Simulation summary

r2SCAN+rVV10 run on CNI (space group R3m, #160) finished: electric field gradient V_zz at the I site = 150.66 10²¹ V/m², EFG asymmetry parameter η at I = 0.00, highest ¹²⁷I NQR frequency = 751.9 MHz
r2SCAN+D4 run on AsIO4 (space group C2/c, #15) finished: electric field gradient V_zz at the I site = -211.59 10²¹ V/m², EFG asymmetry parameter η at I = 0.02, highest ¹²⁷I NQR frequency = 1055.9 MHz
r2SCAN+rVV10 run on AlCuI4 (space group P-43m, #215) finished: electric field gradient V_zz at the I site = 64.79 10²¹ V/m², EFG asymmetry parameter η at I = 0.00, highest ¹²⁷I NQR frequency = 323.3 MHz
DFT (r2SCAN) run on Te3I2 (space group C2/m, #12) finished: electric field gradient V_zz at the I site = 112.72 10²¹ V/m², EFG asymmetry parameter η at I = 0.01, highest ¹²⁷I NQR frequency = 562.6 MHz